Simulation summary

[r²SCAN] KCoH3 (space group P63/mmc): maximum integrated spin magnetization within an atomic sphere = 0.95 μB
[r²SCAN] rhombohedral VMnRu4Si2 (space group R-3m): mean atoms-in-molecules (AIM) basin volume for V = 8.5 Å^3, mean atoms-in-molecules (AIM) basin volume for Mn = 9.3 Å^3, mean atoms-in-molecules (AIM) basin volume for Ru = 15.7 Å^3, mean atoms-in-molecules (AIM) basin volume for Si = 11.0 Å^3
[r²SCAN] Ca7H12At2 (space group P-6): electron density-of-states effective mass = 3.0 m₀, CB effective density of states at 300 K = 1.3e+20 cm⁻³, energy difference between the first and second conduction bands = 0.12 eV, effective mass (holes) = 1.6 m₀, effective hole mass for density of states calculations = 2.5 m₀, 300 K effective density of valence-band states N_V = 9.7e+19 cm⁻³
[r²SCAN] orthorhombic Hf2CuAl (space group Amm2): N(E_F) including spin-orbit coupling = 0.85 per eV per atom, cohesive energy per atom with spin-orbit coupling (SOC) = 5.16 eV atom⁻¹
[r²SCAN] rhombohedral Sr3Th3PuN8 (space group R-3m): 5f orbital population per Pu atom (occupied states) = 4.9, VBM-referenced center of mass of the occupied Pu 5f partial DOS = -1.59 eV, 2p orbital population per N atom (occupied states) = 4.1, VBM-referenced center of mass of the occupied N 2p partial DOS = -2.18 eV
[r²SCAN] tetragonal BaIrGe3 (space group I4mm): minimum iridium–germanium bond distance d_min = 2.46 angstrom, minimum barium–germanium bond distance d_min = 3.35 angstrom
[r2SCAN+U+rVV10] Ti3TeCl7 (space group P3m1): minimum titanium–chlorine bond distance d_min = 2.44 angstrom, minimum titanium–tellurium bond distance d_min = 2.74 angstrom
[r²SCAN] TiNb5Sn2 (space group P-4m2): EFG tensor eigenvalue V_zz for Ti = -1.23 ×10²¹ V/m², Ti-site field-gradient asymmetry parameter = 0.00, Ti NQCC (absolute value) = 7.35 MHz, position of the highest-frequency peak in the titanium NQR spectrum = 1.57 MHz, EFG tensor eigenvalue V_zz for Sn = 1.16 ×10²¹ V/m², Sn-site field-gradient asymmetry parameter = 0.22